Rh(CF3C(O)CC(CF3)O)(CO)2 adsorbate on the Rh(111) slab by rev-vdW-DF2 => d_min(Rh_ads-Rh_surf) 2.52 angstrom, nearest-neighbour C_ads–Rh_surf distance 1.94 angstrom, nearest-neighbour O_ads–Rh_surf distance 2.02 angstrom, Rh-C bond length of the adsorbed species 2.02 angstrom, d_max(C-O) within the adsorbate 1.33 angstrom, Rh-O bond length of the adsorbed species 2.01 angstrom